Simulation summary

According to PBEsol ΔSCF on r²SCAN+rVV10 geometries, a surface Hf atom (bonded to 5 O and N, and to As of the adsorbate; 1.3 Å below the adsorbate-free surface's top heavy atom) beside intact adsorbed AsH3 on aminated monoclinic HfO2(001), with 3.8 bridging NH2 and 3.8 bridging OH per nm² (coverage 0.95 per nm²) (remark: its lab check passed, but had no case like this; the surface is metastable, as it has a lower form; less sure for a transition metal in a compound) has a ΔBE(Hf 4f7/2) vs. the substrate peak of -0.21 eV.